Calculations on the reaction O-H* + Hf(NMe2)4 → O-Hf(NMe2)3* + HNMe2 (Hf(NMe2)4 = tetrakis(dimethylamido)hafnium) at a full inhibitor layer of benzotriazole (bound by benzotriazole + OH* → C6H4N3* + H2O; 4.2 per nm²) on a-HfO2 (6.7 OH/nm²) (1.19 nm² periodic slab model) with r2SCAN+rVV10 (remark: a surface atom is drawn up, over an unknown barrier; an unconfirmed saddle; one patch of a glass that a learned potential made) yield a net Bader charge of the reacting O atom at the TS of -1.34 e, a net Bader charge of the reacting H atom at the TS of 0.54 e, a net Bader charge of the reacting Hf atom at the TS of 2.48 e and a net Bader charge of the reacting N atom at the TS of -1.25 e.